r2SCAN+rVV10 predicts that the reaction La-O + NH3 → La-NH2 + H-O of one molecule with one La-O bond in La$_{2}$O$_{3}$ in non-crystalline form (one typical site: 2.34 Å bond, attacked La with 7 O neighbors, leaving O with 4 La neighbors, angles to the bond 96°, 102° and 102°) (remark: not checked against measurements; a learned potential made the glass; other bonds change too; the search is unsure in glasses with a metal) has an energy of the molecule beside the bond before it reacts (relative to the free gas and the empty glass) of -0.22 eV.
r2SCAN+rVV10 predicts that the reaction Ge-Ge + HF → Ge-F + H-Ge of one molecule with one Ge-Ge bond in GeSe in non-crystalline form (single reaction site chosen for low E$_{TS}$, 2.59 Å bond, first shell of attacked Ge: 2 Se and 1 Ge, of leaving Ge: 3 Se and 1 Ge, θ at the leaving atom = 107°, 116° and 122° relative to the bond) (remark: not checked against measurements; a learned potential made the glass) has an energy of the molecule beside the bond before it reacts (relative to the free gas and the empty glass) of -0.14 eV.
r2SCAN on r2SCAN+rVV10 geometries gives the reaction Si-N + H2 → Si-H + H-N of one molecule with one Si-N bond in a-SiCN:H with 21 at.% H (modeled as Si$_{46}$N$_{32}$C$_{26}$H$_{28}$) (N bound to 3 Si is displaced from Si with 2 N and 2 C ligands, at a single representative 1.74 Å bond forming Si–N–Si angles of 90° and 129°) (remark: not checked against measurements; the glass is a bond-switching model; this glass's gap and easiest reactions may be those of defects) an energy of the molecule beside the bond before it reacts (relative to the free gas and the empty glass) of 1.66 eV.
r2SCAN on r2SCAN+rVV10 geometries gives the reaction Si-Si + NH3 → Si-NH2 + H-Si of one molecule with one Si-Si bond in glassy SiO_x at x = 1.75 (Si$_{40}$O$_{70}$ structural model) (single reaction site chosen for low E$_{TS}$, 2.37 Å bond, first shell of attacked Si: 3 O and 1 Si, of leaving Si: 3 O and 1 Si, θ at the leaving atom = 107°, 110° and 112° relative to the bond) (remark: not checked against measurements; the glass is a bond-switching model) an energy of the molecule beside the bond before it reacts (relative to the free gas and the empty glass) of -0.44 eV.
rev-vdW-DF2 on r2SCAN+rVV10 geometries gives the reaction Ge-S + H2S → Ge-SH + H-S of one molecule with one Ge-S bond in amorphous GeS2 (at one 2.26 Å bond picked as typical, with the attacked Ge bonded to 4 S, and the leaving S to 2 Ge at an angle of 82° to the bond) (remark: not checked against measurements; a learned potential made the glass) an energy of the molecule beside the bond before it reacts (relative to the free gas and the empty glass) of 0.66 eV.
rev-vdW-DF2 on r2SCAN+rVV10 geometries gives the reaction P=O + H2 → P(H)-OH of one molecule with one P=O bond in borophosphosilicate glass with three B and two P to 14 Si (modelled as Si28B6P4O75) (at one 1.46 Å bond picked for a low transition state, with the attacked P bonded to O at 1.46, O at 1.55, O at 1.57 and O at 1.57 Å, and the double bond's O to 1 P) (remark: not checked against measurements; the glass is a bond-switching model) an energy of the molecule beside the bond before it reacts (relative to the free gas and the empty glass) of 0.28 eV.
PBE0-D3(BJ) on r2SCAN+rVV10 geometries predicts that the reaction Mg-O + NH3 → Mg-NH2 + H-O of one molecule with one Mg-O bond in CaMgSi$_{2}$O$_{6}$ in non-crystalline form (at one 2.19 Å bond picked as typical, with the attacked Mg bonded to 6 O, and the leaving O to 1 Si, 2 Mg and 1 Ca at angles of 93°, 113° and 138° to the bond) (remark: not checked against measurements; a learned potential made the glass; other bonds change too; the search is unsure in glasses with a metal) has an energy of the molecule beside the bond before it reacts (relative to the free gas and the empty glass) of -0.39 eV.
PBE0-D3(BJ) on r2SCAN+rVV10 geometries predicts that the reaction La-O + NH3 → La-NH2 + H-O of one molecule with one La-O bond in La$_{2}$Si$_{2}$O$_{7}$ in non-crystalline form (at a representative 2.64 Å La–O bond, with the attacked La coordinated by 8 O, and the leaving O by 1 Si and 3 La at 94°, 98° and 113° to that bond) (remark: not checked against measurements; a learned potential made the glass; the search is unsure in glasses with a metal) has an energy of the molecule beside the bond before it reacts (relative to the free gas and the empty glass) of 0.09 eV.
r2SCAN on r2SCAN+rVV10 geometries predicts that the reaction Si-C + CH3OH → Si-OCH3 + H-C of one molecule with one Si-C bond in hydrogenated amorphous silicon carbide (a-SiC:H, 42 at.% H, Si$_{40}$C$_{44}$H$_{60}$ cell) (at one 1.88 Å bond picked as typical, with the attacked Si bonded to 3 C and 1 Si, and the leaving C to 2 H and 2 Si at angles of 101°, 113° and 116° to the bond) (remark: not checked against measurements; the glass is a bond-switching model) has an energy of the molecule beside the bond before it reacts (relative to the free gas and the empty glass) of 0.36 eV.
PBE0-D3(BJ) on r2SCAN+rVV10 geometries gives the reaction Si-H + CH3OH → Si-OCH3 + H2 of one molecule with one Si-H bond in hydrogenated amorphous silicon, with 10% H (modelled as H12Si108) (at one 1.49 Å bond picked as typical, with the attacked Si bonded to 1 H and 3 Si, and the leaving H to 1 Si) (remark: not checked against measurements; a learned potential made the glass; some cells of the glass have a lower form) an energy of the molecule beside the bond before it reacts (relative to the free gas and the empty glass) of -0.56 eV.
r2SCAN+rVV10 predicts that the reaction Si-O + HCl → Si-Cl + H-O of one molecule with one Si-O bond in Si$_{4}$O$_{5}$N$_{2}$ in non-crystalline form (for one 1.63 Å Si–O bond selected for low transition-state energy, attacked Si coordinated by 3 O and 1 N, leaving O by 2 Si, Si–O–Si angle 131°) (remark: not checked against measurements; a learned potential made the glass) has an energy of the molecule beside the bond before it reacts (relative to the free gas and the empty glass) of -0.45 eV.
PBE0-D3(BJ) on r2SCAN+rVV10 geometries predicts that the reaction Zn-O + H2O → Zn-OH + H-O of one molecule with one Zn-O bond in ZnSnO$_{3}$ in non-crystalline form (one typical site: 1.99 Å bond, attacked Zn with 4 O neighbors, leaving O with 4 Zn neighbors, angles to the bond 90°, 109° and 113°) (remark: not checked against measurements; a learned potential made the glass; other bonds change too; the search is unsure in glasses with a metal; the energy may include a settling of the glass) has an energy of the molecule beside the bond before it reacts (relative to the free gas and the empty glass) of -0.27 eV.